At the N12 level, Pt substituting for Ga in Nb2GaC MAX phase (P63/mmc) (1 in 8) shows an electronic density of states near the Fermi level (within about 0.4 eV) of 0.415 states/eV per atom.